Computed values

crystal  symmetry  method  remark  mixing enthalpy with respect to C2/m NbTi2Te6 and C2/m NbTi2Se6 [meV per atom]
NbTi2Te2Se4  C2/m  r2SCAN+SOC  doubtful: it includes the strain energy of another functional's geometry  3.540